Simulation summary

- triclinic C<sub>16</sub>H<sub>14</sub>N<sub>4</sub>O<sub>3</sub>S (P-1): r²SCAN+rVV10 shifted to the HSE06 gap calculated energy difference ΔE (absorption onset minus band gap) 1.30 eV, direct-transition absorption onset at α = 10 × 10⁴ cm⁻¹ 3.83 eV, direct-transition absorption coefficient α(589 nm) 0.00 per μm, limiting efficiency of a 0.5-micrometre-thick solar cell based on the direct absorption spectrum 5.6 %
- monoclinic silicon phosphide (C2/m): r²SCAN+rVV10 shifted to the HSE06 gap calculated energy difference ΔE (absorption onset minus band gap) 0.69 eV, direct-transition absorption onset at α = 10 × 10⁴ cm⁻¹ 3.22 eV, direct-transition absorption coefficient α(589 nm) 0.45 per μm, limiting efficiency of a 0.5-micrometre-thick solar cell based on the direct absorption spectrum 14.6 %
- monoclinic V<sub>3</sub>IBr<sub>7</sub> (Cm): r²SCAN+U+rVV10 shifted to the HSE06 gap calculated energy difference ΔE (absorption onset minus band gap) 0.02 eV, direct-transition absorption onset at α = 10 × 10⁴ cm⁻¹ 1.24 eV, direct-transition absorption coefficient α(589 nm) 0.00 per μm, limiting efficiency of a 0.5-micrometre-thick solar cell based on the direct absorption spectrum 25.7 %
- triclinic LiCe<sub>2</sub>I<sub>6</sub> (P-1): r²SCAN+rVV10 shifted to the HSE06 gap calculated energy difference ΔE (absorption onset minus band gap) 0.16 eV, direct-transition absorption onset at α = 10 × 10⁴ cm⁻¹ 4.30 eV, direct-transition absorption coefficient α(589 nm) 3.7 per μm, limiting efficiency of a 0.5-micrometre-thick solar cell based on the direct absorption spectrum 22.2 %